wurtzite AlN [P63mc], Y on Al's site next to a vacancy of Al, net spin 1 μB at charge -2 and 0 μB at charge -3, in a metastable form at charge -2 by HISS (remark: such values missed their lab check) => relaxation energy (charge -2, from the geometry of charge -3) 0.90 eV, Huang Rhys factor (charge -2, from the geometry of charge -3) 20, effective phonon energy (charge -2, along the -2/-3 configuration coordinate) 39 meV, relaxation energy (charge -3, from the geometry of charge -2) 0.99 eV, Huang Rhys factor (charge -3, from the geometry of charge -2) 19, effective phonon energy (charge -3, along the -2/-3 configuration coordinate) 46 meV
monoclinic HfO2 [No. 14], complex formed by Al at the Hf position and interstitial H, spin-polarized, total moment 1 μB at charge state +1 and 0 μB at charge state 0 by hybrid DFT (HSE06) (remark: the same atoms are lower as another defect; from an extrapolated curve; such values missed their lab check) => relaxation energy (charge +1, from the geometry of charge 0) 0.99 eV, Huang Rhys factor (charge +1, from the geometry of charge 0) 29
alpha-GaN, antisite Ga on the N sublattice, spin-polarized, total moment 3 μB at charge state +1 and 2 μB at charge state 0 by DFT (r2SCAN) (remark: such values missed their lab check) => relaxation energy (charge +1, from the geometry of charge 0) 0.51 eV, Huang Rhys factor (charge +1, from the geometry of charge 0) 14, effective phonon energy (charge +1, along the +1/0 configuration coordinate) 31 meV, relaxation energy (charge 0, from the geometry of charge +1) 0.53 eV, Huang Rhys factor (charge 0, from the geometry of charge +1) 13, effective phonon energy (charge 0, along the +1/0 configuration coordinate) 33 meV
alpha-quartz O2Si [No. 154], Re at the Si position, spin-polarized, total moment 1 μB at charge state +2 and 2 μB at charge state +1 by hybrid DFT (HSE06) (remark: such values missed their lab check) => relaxation energy (charge +2, from the geometry of charge +1) 1.26 eV, Huang Rhys factor (charge +2, from the geometry of charge +1) 29, effective phonon energy (charge +2, along the +2/+1 configuration coordinate) 36 meV, relaxation energy (charge +1, from the geometry of charge +2) 1.29 eV, Huang Rhys factor (charge +1, from the geometry of charge +2) 27, effective phonon energy (charge +1, along the +2/+1 configuration coordinate) 40 meV
4H-CSi [No. 186], interstitial C, spin-polarized, total moment 2 μB at charge state 0 and 1 μB at charge state -1, not the lowest-energy structure but a metastable one at charge state -1 by DFT (r2SCAN) (remark: the spin is unsure; such values missed their lab check) => relaxation energy (charge 0, from the geometry of charge -1) 0.32 eV, Huang Rhys factor (charge 0, from the geometry of charge -1) 3.9, effective phonon energy (charge 0, along the 0/-1 configuration coordinate) 73 meV, relaxation energy (charge -1, from the geometry of charge 0) 0.29 eV, Huang Rhys factor (charge -1, from the geometry of charge 0) 3.5, effective phonon energy (charge -1, along the 0/-1 configuration coordinate) 71 meV
InGaZnO4 [P2/m], vacancy of Zn, with its cations ordered, net spin 1 μB at charge +1 and 0 μB at charge 0 by DFT (r2SCAN) (remark: one charge is never the lowest (negative U); from an extrapolated curve; such values missed their lab check) => relaxation energy (charge +1, from the geometry of charge 0) 0.70 eV, Huang Rhys factor (charge +1, from the geometry of charge 0) 23
α-Al2O3, interstitial Co, spin-polarized, total moment 0 μB at charge state -1 and 1 μB at charge state -2 by DD-r²SCAN (remark: a lower electronic state was found; such values missed their lab check) => relaxation energy (charge -1, from the geometry of charge -2) 3.34 eV
diamond cubic Si [No. 227], interstitial Mn, spin-polarized, total moment 4 μB at charge state +1 and 3 μB at charge state 0 by HISS (remark: such values missed their lab check) => relaxation energy (charge +1, from the geometry of charge 0) 0.07 eV, Huang Rhys factor (charge +1, from the geometry of charge 0) 2.9, effective phonon energy (charge +1, along the +1/0 configuration coordinate) 25 meV, effective phonon energy (charge 0, along the +1/0 configuration coordinate) 24 meV, emission width at 0 K (hole capture at charge 0) 0.09 eV
β-Si3N4 [P63/m], interstitial C, net spin 1 μB at charge +1 and 2 μB at charge 0, in a metastable form at charge +1 by hybrid DFT (HSE06) (remark: from an extrapolated curve; such values missed their lab check) => relaxation energy (charge +1, from the geometry of charge 0) 1.76 eV